r²SCAN run on Mn3Sn2 (Pnma), dilute Al solute (remark: it replaces Sn) finished: heat of solution at saturation = 0.55 eV, change of volume = -5.8 Å³ per solute atom, solute moment = -0.2 μB
r2SCAN+rVV10 run on Nb2PtSe6 (#12) finished: states at Fermi level with spin-orbit coupling = 0.17 per eV per atom
HSE run on SiO2 (#9), (001) surface, a half layer of O termination above Si, O and O, from the bulk band edges finished: electron affinity = 3.96 eV [experimental value: SiO2 (phase not stated): electron affinity = 0.9 eV]
r2SCAN with HSE06 band edges run on RbLiHfS₃ (Cmcm), antisite Rb on the Li sublattice, under the most favorable growth conditions for the defect (remark: further charges may be stable) finished: formation energy with Fermi level at valence band top (charge +2) = 1.50 eV, formation energy with Fermi level at valence band top (charge 0) = 3.54 eV
r2SCAN+rVV10 with HSE06 band edges run on GeSe2 (#43), F_Se, site 16b at 0.06 0.13 0.67 finished: zero phonon line (hole capture at charge 0) = 1.30 eV, relaxation energy (hole capture at charge 0) = 0.71 eV, mean phonon energy (hole capture at charge 0) = 20 meV, lower bound on the Huang Rhys factor (hole capture at charge 0) = 35.7, classical barrier to nonradiative capture (hole capture at charge 0) = 0.12 eV, emission peak if radiative (hole capture at charge 0) = 0.59 eV
r2SCAN with HSE06 band edges run on PKU-5 (Al4B6O15), O vacancy, site 9b at 0.07 0.68 0.26 (remark: further charges may be stable) finished: zero phonon line (electron capture at charge +1) = 4.35 eV, relaxation energy (electron capture at charge +1) = 2.09 eV, mean phonon energy (electron capture at charge +1) = 91 meV, lower bound on the Huang Rhys factor (electron capture at charge +1) = 22.9, classical barrier to nonradiative capture (electron capture at charge +1) = 0.61 eV, emission peak if radiative (electron capture at charge +1) = 2.26 eV
r2SCAN with HSE06 band edges run on antiperovskite Mg3BiN, O_N, in the growth that favours it most finished: formation energy with Fermi level in mid gap = 0.60 eV
HSE run on K3O(NO2) (I4cm), (100) surface, ending in K over O, from the bulk band edges finished: electron affinity = 1.09 eV
r2SCAN with HSE06 band edges run on ScAlTeO6 (#163), Fe_Sc finished: transition level above valence band (0/-1) = 3.42 eV, transition level below conduction band (0/-1) = 1.87 eV, transition level above valence band (-1/-3) = 4.47 eV, transition level below conduction band (-1/-3) = 0.82 eV
r2SCAN+rVV10 with HSE06 band edges run on PtTeSe4 (#12), Sb_Te (remark: further charges may be stable) finished: unpaired electrons (charge +1) = 0.00, unpaired electrons (charge 0) = 1
r2SCAN+U run on Ni0.875Zn0.125WO4 (#13), random alloy finished: volume = 10.8 Å³ per atom
r²SCAN run on Mg2Ir5SiB2 (P4/mbm), (110) surface, ending in half a plane of Si over 2 Ir finished: surface energy = 2.00 J/m²
r²SCAN run on Sc0.25Mn0.75B2 (#191), random alloy finished: mean sizes of spin moments in atomic spheres (Mn) = 3.05 μB
r2SCAN with HSE06 band edges run on K3(CO3)F (#167), Sr_K (remark: further charges may be stable) finished: unpaired electrons (charge +1) = 0.00, unpaired electrons (charge 0) = 1
r2SCAN+rVV10 run on C6H4CuN6O4 (#12) finished: layer thickness between outermost nuclei = 11.18 Å, layer spacing in the crystal = 8.94 Å, shortest contact between layers = 2.45 Å
r²SCAN run on aragonite-type BaCO3, (101) surface, 2 O termination above BaC finished: outer atoms move out from slab middle (O) = -0.14 Å
r2SCAN+rVV10 with HSE06 band edges run on SnTe (#62) finished: p type limit above valence band = -0.48 eV, n type limit below conduction band = -0.22 eV
r2SCAN+rVV10 run on wurtzite CdS, (11-20) surface, CdS termination above CdS finished: tensile surface stress averaged over directions = 0.2 N/m
r2SCAN with HSE06 band edges run on Ca2PdO4 (Pbam), V on Pd's site (remark: further charges may be stable) finished: transition level above valence band (+1/0) = 1.42 eV, transition level below conduction band (+1/0) = 1.02 eV
r2SCAN+rVV10 run on Ba3TeS2 (#164), (10-11) surface, a half layer of Ba termination above S, Ba and Te, from the bulk band edges finished: electron affinity = 2.07 eV
HSE run on In0.378Ga0.622As (F-43m), random alloy finished: computed band gap = 0.93 eV
r²SCAN run on FeTa3S6 (#182), (10-11) surface, S termination above Ta, S, S, Ta, S, S, Ta, S and Fe and, on the other side, S termination above Ta, S, S, Ta, S and Fe finished: mean surface energy = 1.38 J/m², mean tensile surface stress averaged over directions = 0.3 N/m
r2SCAN with HSE06 band edges run on SrCa(CO3)2 (Pmc21), Cl on O's site, site 2b at 0.5 0.15 0.88, in the growth that favours it most (remark: further charges may be stable) finished: formation energy with Fermi level at valence band top (charge +1) = -0.20 eV, formation energy with Fermi level at valence band top (charge 0) = 3.50 eV, formation energy with Fermi level at valence band top (charge -1) = 7.27 eV
HSE run on GdMoO4Cl (#12), (001) surface, O termination above Mo, from the bulk band edges finished: electron affinity = 4.88 eV